First-principles data

When SnNiTh (Pnma) is calculated with DFT-r2SCAN, the bulk modulus is 97 GPa.
We ran r²SCAN+U on Mn3HF5 (I4_1md) and found that its bulk modulus is 86 GPa.
We ran DFT-PBE on HfNdN2 (Fd-3m) and found that its bulk modulus is 197 GPa.
When NiCoFeGe (Pmn2_1) is calculated with DFT-r2SCAN, the bulk modulus is 184 GPa.